- HfAg$_{3}$ in P4/nmm, neutral $\mathrm{V_{Hf}}$, 32-atom host supercell: DFT-r2SCAN mean density of states in a window of roughly ±0.4 eV centred on E$_{F}$ 0.437 states/eV per atom